Computed values

1. trigonal HgZn3STe3 [P3m1], Hg_Zn^{0} center (next to 3 S and 1 Te), pure-element reservoirs, 32-atom supercell: r²SCAN E_form 0.7 eV
2. orthorhombic Mn2Fe3Ga3 [Pmmm], V_Fe^{0} center (site 2 of 3), pure-element reservoirs, 32-atom supercell: PBEsol E_form 1.6 eV
3. monoclinic Sc5In3N8 [P2/m], V_Sc^{0} center (site 2 of 4), pure-element reservoirs, 32-atom supercell: HSE06 (remark: doubtful: it includes the strain energy of another functional's geometry) E_form 11.1 eV
4. tetragonal ZrTiPd14 [P4/mmm], V_Pd^{0} center (site 2 of 5), pure-element reservoirs, 32-atom supercell: PBEsol E_form 1.3 eV
5. HgZnSSe [Cm], neutral Hg vacancy (site 2 of 3), 48-atom cell, from the pure elements: vdW-DF (remark: doubtful: it includes the strain energy of another functional's geometry) E_form -0.2 eV
6. orthorhombic CaLa2Cu4Si4 [Immm], V_Cu^{0} center (4-fold site), pure-element reservoirs, 33-atom supercell: N12 (remark: doubtful: it includes the strain energy of another functional's geometry) E_form 2.1 eV
7. tetragonal YbRu2Si2 [I4/mmm], V_Ru^{0} center, pure-element reservoirs, 25-atom supercell: BEEF-vdW E_form 2.6 eV
8. orthorhombic Zr2Sn [Pnma], V_Zr^{0} center (site 1 of 2), 24-atom simulation cell, Zr-rich chemical potentials: PET-MAD-S 1.6 (machine-learned potential) E_form 2.4 eV